r²SCAN+rVV10 predicts that CoCrTe4 [P2/m, no. 10] has a largest spin moment within a sphere of 2.98 μB.